r2SCAN+rVV10 gives a neutral selenium-on-molybdenum antisite (next to 4 Se and 2 Te) in ordered W0.25Mo0.75Se1.75Te0.25 (space group Pm) (supercell of 24 atoms) a calculated gap between filled and empty levels of 0.000 eV.

PBEsol predicts that antimony-site germanium (site 1 of 3) in ordered In0.875Al0.125As0.625Sb0.375 (space group Pm) (site fraction 1/6) has a calculated gap between filled and empty levels of 0.000 eV.